r²SCAN predicts that an O atom (bonded to 2 Ga and 1 Zn; 3.78 Å from the defect) at interstitial H (charge +1; as a hydroxyl; nearest metals Ga at 2.4 Å, Ga at 2.5 Å, Zn at 2.8 Å, In at 3.4 Å and Zn at 3.5 Å) in amorphous In-Ga-Zn oxide (In:Ga:Zn = 1:3:6) (remark: not checked against measurements; a learned potential made the glass; without the cell's charged background, about 0.2 eV higher per unit of positive charge; with the core hole its sign may differ) has an initial-state O 1s core-level binding energy shift relative to the O average in the defect-free film of 0.51 eV and an O 1s binding energy shift without final-state effects, relative to the same atom in the absence of the defect of 0.33 eV.
r2SCAN on HSE06 geometries gives the Y–vacancy complex (Y_{Hf}–Vac_{O}) in ordered Hf0.5Zr0.5O2 (Pc, monoclinic) (polar orthorhombic phase, Hf and Zr in alternate (001) planes, charge 0, spin 1/2, on the O site with 2 Hf and 1 Zr at a mean 2.11 Å, about C1 symmetry, nucleus: Zr with 6 O at 2.03 to 2.22 Å, with the most spin) (remark: the isotropic part is numerically unsure by about 3 MHz; the isotropic part lacks core polarization; in a test radical the isotropic part was over 25% off the all-electron value) a ⁹¹Zr Fermi contact term A_iso of -80.7 MHz.
r²SCAN predicts that La on Al's site next to interstitial O in α-Al2O3 (R-3c) (charge 0, C1 symmetry, local vibrational mode: the 2nd highest of 2, mainly a stretch of Al-O) (remark: its lab check passed, but had no case like this; may lie within the host's longitudinal optical band) has a harmonic wavenumber of 907 cm⁻¹ and a harmonic wavenumber after ¹⁶O → ¹⁸O isotopic substitution of the defect's oxygen of 901 cm⁻¹.
B2GP-PLYP-D3(BJ)//ωB97X-D3(BJ) predicts that the gas-phase dissociation Hf(SiH3)(NMe2)3 → Hf(NMe2)3 + SiH3 (remark: not checked against measurements) has a bond dissociation energy at 0 K of 3.18 eV.
HSE predicts that the S–S complex (S_{O}–S_{O}) in wurtzite zinc(II) oxide (P63mc, hexagonal) (charge +1, spin 1/2, about Cs symmetry, nucleus: Zn with 2 O at 1.89 Å and 2 S at 2.27 Å, 2.27 Å from the atom with the most spin) (remark: this charge is never the stable one) has a net unpaired spin inside the atomic Voronoi polyhedron of 0.028 electrons, a s-orbital spin population in the atom's PAW sphere of -0.005 electrons, a site-projected net spin of p character (PAW sphere) of 0.007 electrons and a d-projected spin magnetization within the atom's PAW sphere of 0.023 electrons.
RPBE predicts that a dangling bond of Si3≡Si• type near the Si(001)/HfO2 interface (0.7 Å into the Si from interface 2, the lower (001) face of Si against HfO2, total charge 0, reaction: Si-Cl + H2O → Si-OH + HCl) (remark: one path at one site in one model; an end point may not be fully relaxed; the path dips below its end; not checked against measurements) has a ΔE_rxn of -0.29 eV.
r²SCAN gives an O atom (bonded to 1 Ga and 3 Zn; 3.49 Å from the defect) at interstitial H (charge +1; as a hydroxyl; nearest metals Zn at 2.4 Å, Zn at 2.5 Å, Zn at 2.6 Å, Zn at 3.2 Å and Zn at 3.2 Å) in amorphous gallium zinc oxide with an atomic Ga:Zn ratio of 1:2 (remark: such values missed their lab check; a learned potential made the glass) a nuclear quadrupole coupling constant C_Q of ¹⁷O of 3.06 MHz and an asymmetry parameter of the nuclear quadrupole interaction of 0.49.
r2SCAN on HSE06 geometries gives the F–Ti complex (F_{O}–Ti_{Hf}) in tetragonal hafnium orthosilicate (I41/amd, tetragonal) (charge 0, spin 1/2, about Cs symmetry, nucleus: Si with 4 O at 1.63 to 1.64 Å, 3.58 Å from the atom with the most spin) a net unpaired spin inside the atomic Voronoi polyhedron of 0.001 electrons.
r2SCAN+rVV10//rev-vdW-DF2 predicts that the step RuF5* + B* → RuF4* + BF* on Ru(0001) with a preadsorbed B coverage of 23.6 nm⁻² (lateral cell area: 1.02 nm²) (remark: the same calculation in rev-vdW-DF2 missed its lab check on clean surfaces' barriers; the surface itself rearranges; the layer rearranges into a higher form than its reference, and a lower one may exist; an adsorbed state may be short-lived; it may split as it lands; the layer has a lower arrangement that the search missed; the search may have missed a lower arrangement of the layer; only an estimate, as no saddle converged; the top lies below the separated reactants or products) has an Ea relative to separately adsorbed reactants of -0.17 eV.
RPBE at r2SCAN's lattice gives Mg on the Si site in 4H-silicon carbide (4H polytype, charge -1, nearly C3v symmetry, local vibrational mode: the 3rd highest of 4, mostly of atoms other than the defect's Mg, in a phonon gap) (remark: its lab check passed, but had no case like this) a harmonic frequency calculated in the 96-atom host supercell with one k-point of 699 cm⁻¹.
RPBE//rev-vdW-DF2 gives CH3N(CH3)CHCH2 adsorbed on Al-terminated NiAl(100) (remark: the same calculation in rev-vdW-DF2 missed its lab check) a binding energy to the surface (negative if bound) of -1.23 eV and a formation energy w.r.t. CH4(g) + NH3(g) + H2(g) of 3.83 eV.
r2SCAN molecular dynamics gives the recoil ejection of Ti from the surface of fluorinated anatase TiO2(001), with 4.7 terminal F per nm² (kick along the outward normal to the Ti atom, which has 5 Ti-O bonds to the surface and lies 1.67 Å below the highest atom, 1.28 nm² cell at 0 K, one trajectory after a recoil of 15.93 eV, the departing fragment being the kicked atoms with any ligands that hung on them, less any that have broken away) a normal-component kinetic energy of the leaving fragment at 88.8 fs of 1.51 eV, a normal-component kinetic energy of the leaving fragment at 121.8 fs of 1.08 eV and a normal-component kinetic energy of the leaving fragment at 151.75 fs of 0.88 eV.
HSE06//r2SCAN+rVV10 predicts that initially bare diamond(100), with symmetric dimers (2×1), after adsorbing 7.9 O per nm² (1.01 nm² cell) (remark: a rebuilt layer, which a real surface needn't reach; r2SCAN+rVV10 missed its lab check on level shifts; r2SCAN+rVV10's magnetism here may be an artefact) has a vacuum level shift relative to the unmodified surface, referenced to the electrostatic potential deep in the slab of 1.95 eV.
RPBE on r2SCAN geometries gives the recoil ejection of SiHBr2 from the surface of clean Si(100)-p(2×2) buckled-dimer surface after addition of 6.8 HBr per nm² (1.18 nm² cell, 0 K, initial velocity along the outward normal given to the whole SiHBr2 unit, which is anchored by 1 Si-Si bond and whose Si sits 1.29 Å below the top atom) (remark: the same calculation in r2SCAN missed its lab check on differences between elements' cohesive energies) an unrelaxed removal energy of neutral SiHBr2 (all atoms fixed) of 1.93 eV.
harmonic transition-state theory on optB88-vdW//rev-vdW-DF2 predicts that Si3H8* → SiH3SiH2* + SiH3* on silicon-terminated tetragonal WSi2(112) with 14.5 preadsorbed Si atoms/nm² (lateral cell area: 1.24 nm²) (remark: the same calculation in rev-vdW-DF2 missed its lab check on clean surfaces' barriers; an adsorbed state may be short-lived; the surface itself rearranges; the layer rearranges into a lower form than its reference; the search may have missed a lower arrangement of the layer) has a 300 °C reverse rate constant per site at unit coverages, log10(k/s⁻¹) of -12.4.
PBEsol ΔSCF on r2SCAN+rVV10 geometries predicts that an O atom (bonded to C, and to Ir of the surface) of intact adsorbed Co(CO)3(NO) on Ir(111) slab with a p(2×2) array of O adatoms in threefold fcc positions (¼ monolayer) (adsorption density 0.98 nm⁻²) (remark: not checked against measurements; partly dissociated, with a bond stretched by over 18%; at best metastable, as a reacted form is lower) has a ΔBE(O 1s) vs. O bonded to C in Co(CO)3(NO)(g) (adsorbate-free surface work function Φ added) of -3.52 eV.
HISS gives the Ca–H complex (Ca_{Hf}–H_{i}) in baddeleyite-type hafnium dioxide (net spin moment: 0 μB for charge +1, 1 μB for charge 0, metastable defect configuration for charge 0) (remark: one charge is never the lowest (negative U); the carrier changes its orbital on the way; one vibration describes it poorly; from an extrapolated curve; such barriers missed their lab check, and real ones can be far lower) a classical barrier for electron capture at charge state +1 (configuration-coordinate diagram) of 0.00 eV and a Marcus barrier for electron capture in charge state +1 of 0.02 eV.
LAK on r2SCAN geometries gives an O atom (bonded to 1 In, 1 Ga and 1 Zn; 2.93 Å from the defect) at an O vacancy holding one H (charge -1; as H on metal; the missing O was bonded to 2 In and 1 Zn; nearest metals In at 1.8 Å, In at 1.9 Å, Zn at 2.2 Å, Ga at 3.3 Å and Zn at 3.5 Å) in a-InGaZnO4 obtained at a quenching rate of 3 K ps⁻¹ (remark: such values missed their lab check; a learned potential made the glass; it may ionize in a larger cell; metals trap two of the electrons, and in HSE06 such forms are almost never as stable as charge +1) a nuclear quadrupole coupling constant C_Q of ¹⁷O of 5.21 MHz.
HSE06 on r2SCAN geometries gives an extra Ge atom in amorphous phosphosilicate with eight Si per P (charge state +2, EF at midgap, averaged over the lowest-energy site of each cell) (remark: not checked against measurements; the glass is a bond-switching model) an E_sol (ref. free Ge atom) of -1.35 eV.
RPBE on rescaled PBEsol geometries gives an unsupported (111) film with a thickness of 0.68 nm, made of cubic platinum (Fm-3m, cubic) (3 atomic layers thick, top surface covered by an ordered chlorine overlayer at 7.5 atoms nm⁻²) (remark: this method missed its lab check on elements' work functions) a work function Φ averaged over both faces of 5.52 eV.
LAK on r2SCAN geometries gives an In atom (with a share of the trapped electrons; neighbours O at 2.14, 2.19, 2.23 and 2.35 Å; nearest metal Zn at 2.53 Å; 2.51 Å from the defect) at interstitial H (charge -1; as a hydroxyl; nearest metals Zn at 2.3 Å, Zn at 2.4 Å, Zn at 2.5 Å, In at 2.5 Å and Zn at 2.8 Å) in amorphous multicomponent oxide with In, Ga and Zn cations in a mole ratio of 5:1:6 (remark: such values missed their lab check, which had only other elements; a learned potential made the glass; it may ionize in a larger cell; metals trap two of the electrons, and in HSE06 such forms are almost never as stable as charge +1) a ¹¹⁵In NMR quadrupolar coupling parameter C_Q of -383 MHz and an asymmetry parameter of the nuclear quadrupole interaction of 0.68.
optB88-vdW//rev-vdW-DF2 gives the bond-breaking step that turns adsorbed HfI2 into adsorbed HfI plus iodine adatom on Hf/N-terminated HfN(100) (remark: the same calculation in rev-vdW-DF2 missed its lab check; the saddle has no imaginary mode on a rigid slab) an energy barrier for the surface reaction from the adsorbed initial state of 0.78 eV.
harmonic transition-state theory on optB88-vdW//rev-vdW-DF2 gives the reaction CF3C(O)O* → CF2C(O)O* + F* on Rh(100) (remark: the same calculation in rev-vdW-DF2 missed its lab check on barriers) a log₁₀ of the forward rate constant kf (s⁻¹) at 200 °C of 1.5, a log₁₀ of the forward rate constant kf (s⁻¹) at 300 °C of 3.5, a log₁₀ of the forward rate constant kf (s⁻¹) at 400 °C of 4.9 and a 300 °C reverse rate constant per site at unit coverages, log10(k/s⁻¹) of 1.3.
LAK on r2SCAN geometries gives an O atom (bonded to 2 Ga and 1 Zn; 3.47 Å from the defect) at interstitial H (charge +1; as a hydroxyl; nearest metals Zn at 2.4 Å, In at 2.7 Å, In at 2.8 Å, Zn at 2.9 Å and Ga at 3.2 Å) in amorphous multicomponent oxide with In, Ga and Zn cations in a mole ratio of 1:4:1 (remark: such values missed their lab check; a learned potential made the glass) a nuclear quadrupole coupling constant C_Q of ¹⁷O of 4.79 MHz.
PBEsol on HSE06 geometries gives N on O's site next to Nb on Zr's site in monoclinic ZrO2 (P21/c) (charge -1, spin 1/2, on the O site with 4 Zr at a mean 2.21 Å, about C1 symmetry, nucleus: O with 1 Nb at 2.03 Å and 2 Zr at 2.08 to 2.14 Å, 2.03 Å from the atom with the most spin) an a_iso(¹⁷O) of 3.71 MHz, a ¹⁷O dipolar hyperfine coupling T (A∥ = a_iso + 2T) of -2.78 MHz, an electric quadrupole interaction constant eQV_zz/h of O-17 of -1.37 MHz and a net unpaired spin inside the atomic Voronoi polyhedron of 0.027 electrons.
r2SCAN with semicore states gives a Ga atom (bonded to 5 O at 1.81 to 2.18 Å) in amorphous-phase Ga2O3 (quenched sample no. 8, free of defects) (remark: such values missed their lab check; a learned potential made the glass) a quadrupole interaction constant C_Q of the ⁷¹Ga nucleus of -14.4 MHz.
DD-RSH-CAM gives Mn at an interstitial site in monoclinic tungstic oxide (P21/c, monoclinic) a shortest Mn–O separation, defect charge +7 of 1.83 Å, a shortest Mn–O separation, defect charge +3 of 1.89 Å, a shortest Mn–O separation, defect charge +2 of 2.17 Å and a shortest Mn–O separation, defect charge +1 of 2.12 Å.
optB86b-vdW on r2SCAN geometries predicts that Bi diffusing by the vacancy mechanism in cubic gold (Fm-3m, cubic) (Au-site substitutional–vacancy pair, vacancy also on the Au site) (remark: the same calculation in r2SCAN missed its lab check on differences between solutes) has a diffusion activation energy at the equilibrium vacancy concentration of 0.93 eV and an activation energy of diffusion at a fixed vacancy concentration of 0.32 eV.
r2SCAN on r2SCAN+rVV10 geometries predicts that an O atom (in C4H10AlO3; bonded to 2 O) of the adsorbed product of the step O-AlEt2* + O3 → O-AlEt(OOOEt)* (earlier: AlEt3 monomer binds at O-H and loses Et as C2H6) on α-cristobalite SiO2(101) surface with 4.9 single silanol groups per nm² (adsorption density 0.61 nm⁻²) (remark: the product may have lower forms) has a ground-state partial charge on O from Bader analysis of -0.07 e.
HSE06 on r2SCAN geometries gives a Zn atom (bonded to 4 O; 2.94 Å from the defect) at an O vacancy holding one H (charge +1; as H on metal; the missing O was bonded to 1 Ga and 3 Zn; nearest metals Zn at 1.7 Å, Zn at 2.0 Å, Ga at 2.1 Å, Zn at 2.9 Å and Ga at 3.4 Å) in amorphous gallium zinc oxide with an atomic Ga:Zn ratio of 1:1 (remark: such values missed their lab check; a learned potential made the glass) a C_Q(⁶⁷Zn) of 25.5 MHz.
HSE06 ΔSCF on r2SCAN+rVV10 geometries predicts that a Hf atom (bonded to 4 N, and to 2 N of the surface) of intact adsorbed Hf(NMe2)4 on (10-10) surface of β-Si3N4 with NH2 and NH coverages of 4.5 and 4.5 nm⁻² (adsorption density 0.76 nm⁻²) (remark: its lab check passed, but had no case like this; its calibration, in a metal, may not carry over; less sure for a transition metal in a compound) has a Hf 4f7/2 binding energy (referenced to the vacuum level of the adsorbate-free surface, calibrated to one measured line) of 18.64 eV.
ωB97X-D3(BJ) gives the initial complex formed between Ga(C2H5)F2 and HF in the gas phase before protolytic cleavage to GaF3 and C2H6 (singlet state) a Ga–C distance (bond broken in the reaction) of 1.94 Å, a gallium-carbon bond order from Mayer analysis for the bond that the reaction breaks of 1.05, a H–F distance (bond broken in the reaction) of 0.97 Å, a hydrogen-fluorine bond order from Mayer analysis for the bond that the reaction breaks of 0.83, a Ga-F bond distance (bond that forms during the reaction) of 2.22 Å and a Mayer bond order (MBO) of the Ga–F bond created during the reaction of 0.26.